DFT results

The (103) surface plane of lanthanum copper antimonide LaCuSb$_2$ (P4/nmm) was studied in r2SCAN+rVV10, where its surface energy equals 0.97 J/m2. Within r2SCAN, intermetallic MnFe$_8$ (332) (I4/mmm) is found to have a surface energy of 2.49 J/m2. Within r2SCAN, Ag$_2$MgGeTe$_4$ (102) (I-42m) is found to have a surface energy of 0.31 J/m2. NiAs-type TiAs (10-11) was studied in r2SCAN, where its surface energy equals 1.52 J/m2. The (101) surface of chalcopyrite CdSiAs2 (I-42d) was studied in r2SCAN, where its surface energy equals 0.80 J/m2. Ba$_{16}$YAg$_8$Sc$_7$O$_{32}$ (001) (I4/mmm) was studied in r2SCAN, where its surface energy equals 1.12 J/m2. antifluorite Na$_2$O (331) was studied in r2SCAN, where its surface energy equals 0.59 J/m2. Within rev-vdW-DF2, hexagonal Sb$_2$Te (01-13) (P-3m1) is found to have a surface energy of 0.44 J/m2. The (10-11) surface plane of barium manganese oxide Ba$_3$Mn$_2$O$_8$ (R-3m) was studied in r2SCAN+rVV10, where its surface energy equals 0.83 J/m2. Within r2SCAN, the (111) surface of Sc2ZrAg (Fm-3m) is found to have a surface energy of 1.39 J/m2. Ag$_{16}$Ga$_8$AlB$_7$Se$_{32}$ (110) (I-4) was studied in r2SCAN, where its surface energy equals 0.29 J/m2. The (10-11) surface of CaSnSe2 (R-3m) was studied in r2SCAN, where its surface energy equals 0.36 J/m2. Within r2SCAN, intermetallic Fe$_8$Al (11-23) (R-3) is found to have a surface energy of 2.53 J/m2. intermetallic ThCu$_4$Al$_8$ (101) (I4/mmm) was studied in r2SCAN, where its surface energy equals 1.21 J/m2. the Co₂CeGe₂(105) surface (I4/mmm) was studied in r2SCAN, where its surface energy equals 1.37 J/m2. Within PBEsol, the (130) surface plane of hafnium copper nitride Hf$_2$CuN (Cmcm) is found to have a surface energy of 2.06 J/m2. Within r2SCAN+rVV10, intermetallic Hf$_2$TcPd (111) (Fm-3m) is found to have a surface energy of 2.46 J/m2. The (0001) surface of MgZr2 (R-3m) was studied in r2SCAN+rVV10, where its surface energy equals 1.39 J/m2. ordered ZnSnAs$_{1.5}$P$_{0.5}$ (001) (C2) was studied in r2SCAN+rVV10, where its surface energy equals 0.81 J/m2. intermetallic Ta$_3$Ru$_4$Cu (111) (Pmmm) was studied in r2SCAN, where its surface energy equals 2.75 J/m2. CaB$_2$C$_6$ (001) (Cmcm) was studied in r2SCAN (remark: may be polar), where its surface energy equals 1.11 J/m2. Within r2SCAN, the (103) surface plane of vanadium aluminum carbide V$_5$AlC$_2$ (Immm) is found to have a surface energy of 2.63 J/m2. The (10-14) surface plane of nickel silicide Ni$_3$Si$_4$ (R-3m) (NSP calculation) was studied in r2SCAN, where its surface energy equals 1.40 J/m2. Within r2SCAN, the (130) surface plane of zirconium tin nitride Zr$_3$SnN (Cmcm) is found to have a surface energy of 1.45 J/m2.